- Mg2 S2 Se1 Zn1 (Cmc2_1, #36): HSE bulk modulus B_0 60 GPa
- Cd2 O3 Zn1 (Cmc2_1, #36): SevenNet-0+D3(BJ) (machine-learned potential) bulk modulus B_0 112 GPa
- Fe5Ga (C2/m): PET-OMat-S (machine-learned potential) bulk modulus B_0 138 GPa
- Al4 Ir4 Ni1 Pt2 Rh1 (I4mm, #107): HSE bulk modulus B_0 244 GPa
- MgSc2O4 (R3m): GGA-PBEsol bulk modulus B_0 156 GPa
- ordered PbGe0.5Sn0.5 (R-3m, #166): HSE bulk modulus B_0 37 GPa
- In1 V2 W1 (P4/mmm, #123): r²SCAN bulk modulus B_0 167 GPa
- TaNb5S6 (P-31m): PET-OMat-S (machine-learned potential) bulk modulus B_0 175 GPa
- Cl6 Ge1 Na2 Sn1 (R3, #146): HSE bulk modulus B_0 5 GPa
- Cd2 Mg1 S2 Te1 (P3m1, #156): LDA bulk modulus B_0 55 GPa
- AgNi2Cu3 (P6/mmm): HSE bulk modulus B_0 124 GPa
- Cu2 Ge4 Hf1 Ti1 (P4mm, #99): PET-OMat-S (machine-learned potential) bulk modulus B_0 112 GPa
- Hf2CrPd (Fm-3m): HSE bulk modulus B_0 156 GPa
- Cd1 S2 Se4 Zn5 (P1, #1): GGA-PBEsol bulk modulus B_0 66 GPa
- As2 In6 P1 Sb3 (P3m1, #156): PET-MAD-S 1.6 (machine-learned potential) bulk modulus B_0 49 GPa
- Mo2PtS6 (C2/m): rVV10 bulk modulus B_0 54 GPa